Formula  Space group  Theory  Bulk modulus B0 [GPa]
GeNb₆O₁₆  P1̄, #2  r²SCAN  114